{"compound": "atomic N adsorbed on TiN(111), with a full layer of F in the places of the next N", "system": "coverage 1.08 per nm²", "method": "vdW-DF2", "remark": "not checked against measurements; an idealized termination; a bond of the surface opens", "adsorption energy (negative if bound) [eV]": -6.13, "adsorption energy (against half a free N2 molecule) [eV]": -1.02}
{"compound": "dicobalt hexacarbonyl tert-butylacetylene adsorbed on a free monolayer of WS2", "system": "coverage 0.72 per nm², intact", "method": "r2SCAN+rVV10", "remark": "not checked against measurements", "adsorption energy (negative if bound) [eV]": -0.76}
{"compound": "trisilylamine adsorbed on hydroxylated monoclinic HfO2(001), with 7.6 bridging OH per nm²", "system": "molecular adsorbate, areal density 0.95 nm⁻²", "method": "ωB97M-V//r2SCAN+rVV10", "remark": "not checked against measurements", "adsorption energy (negative if bound) [eV]": -1.03}
{"compound": "Al(C₂H₅)I₂ adsorbed on Al/Cu-terminated η2-CuAl(001) (axes b < c < a)", "method": "rev-vdW-DF2", "remark": "this method missed its lab check", "adsorption energy (negative if bound) [eV]": -2.33, "formation energy (against Al(s), CH4(g), HI(g) and H2(g)) [eV]": -2.86}
{"compound": "H₂O* on Si-terminated RhSi(011) (MnP prototype, b < a < c) at a preadsorbed Si coverage of 12.6 nm⁻²", "system": "surface cell area 1.58 nm²", "method": "rev-vdW-DF2", "remark": "this method missed its lab check on clean surfaces; the surface itself rearranges; the layer rearranges into a higher form than its reference, and a lower one may exist; the search may have missed a lower arrangement of the layer", "adsorption energy (negative if bound) [eV]": -0.45, "change in adsorption energy from the clean surface (positive if weaker) [eV]": 0.20}
{"compound": "CH₃* on C₆H₆-precovered Mo(110), 1.7 C₆H₆ nm⁻²", "system": "surface cell area 1.75 nm²", "method": "optB88-vdW//rev-vdW-DF2", "remark": "the same calculation in rev-vdW-DF2 missed its lab check on clean surfaces", "adsorption energy (negative if bound) [eV]": -2.50}
{"compound": "TiBr₄ adsorbed on the CH₃-precovered Al-terminated Al₃Ti(110) surface (7.1 CH₃/nm²)", "system": "surface cell area 1.4 nm²", "method": "r2SCAN+rVV10//rev-vdW-DF2", "remark": "the same calculation in rev-vdW-DF2 missed its lab check on clean surfaces; an adsorbed state may be short-lived; the layer has a lower arrangement that the search missed; the search may have missed a lower arrangement of the layer; the layer is metastable", "adsorption energy (negative if bound) [eV]": -0.45}
{"compound": "HCOOH/m-ZrO₂(1̄11) adsorption system, fluorinated surface with 18.0 fluorine atoms/nm²", "system": "molecular adsorbate, areal density 0.75 nm⁻²", "method": "RPBE-D3//r2SCAN+rVV10", "remark": "not checked against measurements; the surface is metastable, as it has a lower form; a bond of the surface opens", "adsorption energy (negative if bound) [eV]": -0.72}
{"compound": "Si₃H₈ adsorbed on (100)-oriented, Co/Si-terminated CoSi after prior adsorption of 8.5 Cl atoms per nm²", "system": "surface cell area 1.17 nm²", "method": "optB88-vdW//rev-vdW-DF2", "remark": "the same calculation in rev-vdW-DF2 missed its lab check on clean surfaces; the surface itself rearranges; it may split as it lands", "adsorption energy (negative if bound) [eV]": -0.56}
{"compound": "Si₂Cl₆ adsorbed on Si-terminated CoSi₂(111) precovered with 3.4 acac per nm²", "system": "1.49 nm² cell, acac: acetylacetonate", "method": "RPBE//rev-vdW-DF2", "remark": "the same calculation in rev-vdW-DF2 missed its lab check on clean surfaces; the surface itself rearranges; the layer rearranges into a lower form than its reference; the layer has a lower arrangement that the search missed", "adsorption energy (negative if bound) [eV]": 0.26}
{"compound": "adsorbed WOCl₄ on tetragonal WSi₂(112) (Si termination, 6.4 Cl/nm² preadsorbed)", "system": "surface cell area 1.24 nm²", "method": "r2SCAN+rVV10//rev-vdW-DF2", "remark": "the same calculation in rev-vdW-DF2 missed its lab check on clean surfaces; the surface itself rearranges; the layer has a lower arrangement that the search missed; may include a further rebuilding of the surface", "adsorption energy (negative if bound) [eV]": -0.50}
{"compound": "dicobalt hexacarbonyl tert-butylacetylene adsorbed on fluorinated rutile TiO2(110), with 5.2 terminal F and 5.2 bridging F per nm²", "system": "molecular adsorbate, areal density 0.65 nm⁻²", "method": "rev-vdW-DF2//r2SCAN+rVV10", "remark": "not checked against measurements; its spin isn't that in which it was relaxed; the gap nearly closes, so it's sensitive to the cell and method; depends on the slab's thickness; the surface is metastable, as it has a lower form", "adsorption energy (negative if bound) [eV]": -0.81}